Computed values

DFT (r2SCAN) gives P at the N position (P_N) (next to 3 Sc and 3 Ti) in Ti2Sc2N3 in No. 2 (1 in 15) a cell parameter a of 3.167 Å, a b lattice parameter of 5.347 Å, a unit cell dimension c of 5.545 Å, an average of the 6 shortest interatomic distances from the doping site of 2.346 Å and a change in cell volume per atom of 3.394 %.
DFT (PBEsol) gives a neutral Cr-on-P antisite defect (Cr_P) (6-fold site) in Cr6MgP4 in No. 187 (33-atom cell) an average DOS within approximately ±0.4 eV of the Fermi level of 1.016 states/eV per atom, a spin polarisation of the electronic states near the Fermi level of -2.94 % and a largest local magnetic moment (spin contribution) of 0.617 μB.
DFT (PBEsol) predicts that PdPtSi in No. 8 has an average DOS within approximately ±0.4 eV of the Fermi level of 0.204 states/eV per atom.
BEEF-vdW predicts that FeVSb in No. 194 has an average DOS within approximately ±0.2 eV of the Fermi level of 1.342 states/eV per atom and a spin polarisation of the electronic states near the Fermi level of 19.95 %.
r2SCAN+D3(BJ)-ATM predicts that LuCa5Sr3As6 in No. 157 (middle pair) has an E(pair) − E(isolated defects) of 0.093 eV.
HISS predicts that a neutral O interstitial in La5Ru2Sn in Fmmm (32-atom cell) has an average DOS within approximately ±0.4 eV of the Fermi level of 0.649 states/eV per atom.
MACE-MPA-0 (machine-learned potential) gives As at the P position (As_P) in ordered Ba0.5Sr0.5PdP in No. 164 (1 in 8) a substitution energy E_sub of 0.0 eV.
r2SCAN+D3(BJ)-ATM predicts that a (100) slab of ZnRh2Nb in No. 139 (4.0 Å film) has an average DOS within approximately ±0.2 eV of the Fermi level of 0.965 states/eV per atom.
HISS predicts that Pb2MgSe3 in No. 164 has a calculated largest energy gap near the Fermi level of 1.000 eV and a calculated gap between the highest occupied and lowest unoccupied levels of 1.000 eV.
hybrid DFT (HSE06) predicts that Hg3Pd4 in No. 71 has a formation energy of -0.4 eV per atom.
OFR2 predicts that C at the N position (C_N) (next to 6 Ti) in Ti2HfN3 in No. 129 (1 in 24) (remark: doubtful: it includes the strain energy of another functional's geometry) has a substitution energy E_sub of 1.6 eV.
PET-OMAD-S (machine-learned potential) gives the (010) surface of SnGeBi2Se5 in Cm (8.7 Å film) a surface energy σ of 0.3 J/m².
hybrid DFT (HSE06) predicts that Ruddlesden–Popper V2Sr3O7 has an average DOS within approximately ±0.4 eV of the Fermi level of 0.231 states/eV per atom.
DFT (PBEsol) gives Ru at the Mo position (Ru_Mo) in Mo3CsS3 in No. 176 (1 in 12) (remark: doubtful: the moment doesn't fit the electron count, so bands are partly filled on this k-mesh) a calculated gap between the highest occupied and lowest unoccupied levels of 0.000 eV.
MVS predicts that a (110) surface slab of ordered Mg0.8Zn0.2Ag (about 9 Å thick) (remark: doubtful) has an average DOS within approximately ±0.2 eV of the Fermi level of 0.341 states/eV per atom.
mBEEF gives a neutral Mg vacancy (V_Mg) in ScMgNO in No. 123 (32-atom cell) a calculated largest energy gap near the Fermi level of 1.617 eV and a calculated gap between the highest occupied and lowest unoccupied levels of 0.000 eV.